First-principles data

1. diamond-cubic germanium, Fᵢ defect, lowest-energy configuration for each charge state: r2SCAN meta-GGA diagonal component of the isotropic elastic dipole tensor, P11 = P22 = P33 (charge state -1, EF at VBM, positive for lattice expansion) 2.8 eV